Computed values

Calculations on a Sn_W center in WO₃ (space group P4̄2₁m) (substitution level 1/8) with DSH yield a calculated energy gap between occupied and unoccupied states of 1.507 eV and a largest atomic spin magnetic moment of 0.676 μ_B. Calculations on a Ni_Fe center in Nb₂FePd (space group P4/mmm) (25% Ni-doped) with HSE06 hybrid DFT yield a DOS near E_F (about ±0.4 eV) of 0.673 states/eV per atom. Calculations on ScCuIn(101̄0) (space group P6̄2m) (19.0-Å-thick slab) with vdW-DF2 (remark: doubtful) yield a DOS near E_F (about ±0.2 eV) of 0.623 states/eV per atom. With HSE06 hybrid DFT, we obtain for CoCu₈(001) (space group I4/mmm) (5.3-Å-thick slab) a DOS spin polarization near E_F of -0.77 % and a largest atomic spin magnetic moment of 1.976 μ_B. Calculations on a Ga_Al center (site 1 of 3) in MgLa₂Zn₃Al₄ (space group C222) (substitution level 1/12) with DFT (PBEsol) yield an energy of substitution of -0.11 eV. Calculations on BaW₂O₆ (space group C2/m) with MS1 (remark: doubtful) yield a calculated largest spacing between adjacent energy levels near the Fermi level of 1.565 eV. Calculations on a neutral Pd interstitial in PdNiCuIn2 (space group P3m1) (30-atom cell) with MS0 yield a DOS near E_F (about ±0.4 eV) of 0.433 states/eV per atom. With r2SCAN meta-GGA, we obtain for HfTiCu(110) (space group P4/mmm) (8.6-Å-thick slab) a surface energy σ of 2.07 J/m^2.